DFT results

Within HSE06, monoclinic BiLaRb$_{2}$S$_{3}$Te (Pm) is found to have an energy of mixing ΔE$_{mix}$ (reference states: Rb$_{2}$LaBiTe$_{4}$ and Rb$_{2}$LaBiS$_{4}$, both in space group P2/m) of 10.84 meV per atom.
Rb2LaBiTe2S2 (P2/m) was studied in LDA (remark: doubtful: it includes the strain energy of another functional's geometry), where its energy of mixing ΔE$_{mix}$ (reference states: Rb$_{2}$LaBiTe$_{4}$ and Rb$_{2}$LaBiS$_{4}$, both in space group P2/m) equals 40.84 meV per atom.